* Zn3SnS4 [P4/mmm]: HISS minimum optical phonon frequency ω_min at the Γ point (imaginary modes negative) -138.4 cm-1
* Ba2LaRuO6 [P-1, no. 2], biaxially strained by +1% in the (100) plane: MACE-MPA-0+D3(BJ) (machine-learned potential) (remark: not the ground state) minimum optical phonon frequency ω_min at the Γ point (imaginary modes negative) 48.75 cm-1